First-principles data

CuMgO2 in P21/m | r2SCAN shifted to the HSE06 gap | onset of direct absorption at 1 per μm 3.57 eV | calculated onset above band gap 0.05 eV | onset of direct absorption at 10 per μm 3.72 eV | direct absorption at 589 nm 0.00 per μm | efficiency of an ideal solar cell 0.5 μm thick by direct absorption 1.0 %
LaHfNbO6 in P-31c | r2SCAN shifted to the HSE06 gap | onset of direct absorption at 1 per μm 5.54 eV | calculated onset above band gap 0.15 eV | onset of direct absorption at 10 per μm 5.64 eV | direct absorption at 589 nm 0.00 per μm | efficiency of an ideal solar cell 0.5 μm thick by direct absorption 0.0 %
C<sub>11</sub>H<sub>9</sub>F<sub>3</sub>N<sub>2</sub>O<sub>3</sub> in P-1 | r2SCAN+rVV10 shifted to the HSE06 gap | onset of direct absorption at 1 per μm 3.73 eV | calculated onset above band gap 0.13 eV | onset of direct absorption at 10 per μm 3.89 eV | direct absorption at 589 nm 0.00 per μm | efficiency of an ideal solar cell 0.5 μm thick by direct absorption 0.5 %
BaCaPb2Cl8 in Pmmm | r2SCAN+rVV10 shifted to the HSE06 gap | onset of direct absorption at 1 per μm 4.88 eV | calculated onset above band gap 0.61 eV | onset of direct absorption at 10 per μm 5.34 eV | direct absorption at 589 nm 0.00 per μm | efficiency of an ideal solar cell 0.5 μm thick by direct absorption 0.0 %
RbK2YF6 in P21/c | r2SCAN shifted to the HSE06 gap | onset of direct absorption at 1 per μm 8.65 eV | calculated onset above band gap 0.18 eV | onset of direct absorption at 10 per μm 9.46 eV | direct absorption at 589 nm 0.00 per μm | efficiency of an ideal solar cell 0.5 μm thick by direct absorption 0.0 %
Cs<sub>4</sub>KLiGa<sub>2</sub>F<sub>12</sub> in R-3m | r2SCAN shifted to the HSE06 gap | onset of direct absorption at 1 per μm 9.00 eV | calculated onset above band gap 0.31 eV | onset of direct absorption at 10 per μm 9.54 eV | direct absorption at 589 nm 0.00 per μm | efficiency of an ideal solar cell 0.5 μm thick by direct absorption 0.0 %
C<sub>12</sub>H<sub>18</sub>BrN<sub>4</sub>O<sub>3</sub>Re in P-1 | r2SCAN+rVV10 shifted to the HSE06 gap | onset of direct absorption at 1 per μm 4.86 eV | calculated onset above band gap 0.02 eV | onset of direct absorption at 10 per μm 4.89 eV | direct absorption at 589 nm 0.00 per μm | efficiency of an ideal solar cell 0.5 μm thick by direct absorption 0.0 %
Ca<sub>3</sub>MgO<sub>4</sub> in P4/mmm | r2SCAN shifted to the HSE06 gap | onset of direct absorption at 1 per μm 5.87 eV | calculated onset above band gap 0.35 eV | onset of direct absorption at 10 per μm 6.08 eV | direct absorption at 589 nm 0.00 per μm | efficiency of an ideal solar cell 0.5 μm thick by direct absorption 0.0 %
BaAg<sub>2</sub>O<sub>2</sub> in I4<sub>1</sub>/amd | r2SCAN shifted to the HSE06 gap | onset of direct absorption at 1 per μm 3.48 eV | calculated onset above band gap 0.42 eV | onset of direct absorption at 10 per μm 3.61 eV | direct absorption at 589 nm 0.00 per μm | efficiency of an ideal solar cell 0.5 μm thick by direct absorption 1.5 %
C9H14O3 in P-1 | r2SCAN+rVV10 shifted to the HSE06 gap | onset of direct absorption at 1 per μm 4.62 eV | calculated onset above band gap 0.03 eV | onset of direct absorption at 10 per μm 4.68 eV | direct absorption at 589 nm 0.00 per μm | efficiency of an ideal solar cell 0.5 μm thick by direct absorption 0.0 %
ferroelectric thiourea (CH<sub>4</sub>N<sub>2</sub>S) | r2SCAN+rVV10 shifted to the HSE06 gap | onset of direct absorption at 1 per μm 4.60 eV | calculated onset above band gap 0.13 eV | onset of direct absorption at 10 per μm 4.91 eV | direct absorption at 589 nm 0.00 per μm | efficiency of an ideal solar cell 0.5 μm thick by direct absorption 0.0 %
Cs<sub>4</sub>GaCl<sub>5</sub> in I4 | r2SCAN+rVV10 shifted to the HSE06 gap | onset of direct absorption at 1 per μm 4.84 eV | calculated onset above band gap 0.04 eV | onset of direct absorption at 10 per μm 4.84 eV | direct absorption at 589 nm 0.00 per μm | efficiency of an ideal solar cell 0.5 μm thick by direct absorption 0.0 %